First-principles data

crystal  space group  case  functional  E<sub>surf</sub> [J/m²]
Zn<sub>3</sub>MoN<sub>4</sub> (zinc molybdenum nitride)  Pmn2<sub>1</sub>  (110)-oriented surface, Zn termination above N and Zn  r2SCAN  1.0